DFT results

* bare Co(0001) surface, surface Co atom (bonded to 9 Co, and to Cl of the adsorbate; level with the adsorbate-free surface's top heavy atom; one of 6 alike) beside reacted SOCl2 (split into S (on Co), O (on Co) and 2 × Cl (on Co)), 1.19 nm⁻² coverage: r2SCAN+rVV10 (remark: other products may be lower) shortest Co–Co bond length 2.41 Å, longest Co–Co bond length 2.48 Å, length of the Co-Cl bond to the adsorbed species 2.33 Å